{"formula": "KPb₂(CO₃)₂F (0001) surface", "sg": "P6₃/mmc", "xc": "the study of adsorption in HSE06+D4 (starting from r2SCAN+rVV10's structures)", "energy of adsorption of H₂O from the D4-corrected HSE06 hybrid functional [eV]": -0.41}
{"formula": "SrMo2O4(AsO4)2", "sg": "P21/c", "case": "(010) surface, slab: large", "xc": "the study of adsorption in HSE06+D4 (starting from r2SCAN's structures)", "energy of adsorption of H₂O from the D4-corrected HSE06 hybrid functional [eV]": -0.86}
{"formula": "scheelite-type PrAsO₄ (001) surface", "xc": "the study of adsorption in HSE06+D4 (starting from r2SCAN's structures)", "energy of adsorption of H₂O from the D4-corrected HSE06 hybrid functional [eV]": -1.12}
{"formula": "Ru2B3", "sg": "P63/mmc", "case": "(10-10) surface, slab: large", "xc": "the study of adsorption in HSE06+D4 (starting from r2SCAN's structures)", "energy of adsorption of H₂O from the D4-corrected HSE06 hybrid functional [eV]": -0.84, "energy of adsorption of NH₃ from the D4-corrected HSE06 hybrid functional [eV]": -1.71, "E_ads(H₂O) − E_ads(NH₃) (HSE06+D4) [eV]": 0.875}